Simulation summary

bare TiN(100) versus amorphous SiO2 with 4.1 OH per nm², initial uptake of HfCl4 after the inhibitor (dimethylamino)trimethylsilane (100 Pa; a layer with a one-molecule gap in each cell wherever it stays), precursor at 10 Pa | transition-state theory on optB88-vdW//r2SCAN+rVV10 (no better than guessing on published processes) (remark: r2SCAN+rVV10 missed its lab check on sticking probabilities; first steps on ideal surfaces, not a film's selectivity; one patch of a glass that a learned potential made; the slab has a lower form; this approach missed its lab check on selectivity; uptake on SiO2 may be too high; uptake on TiN(100) may be too high) | log10 of the uptake rate on TiN(100) over that on SiO2 (150 °C) 0.4 | log10 of the uptake rate on TiN(100) over that on SiO2 (250 °C) 1.0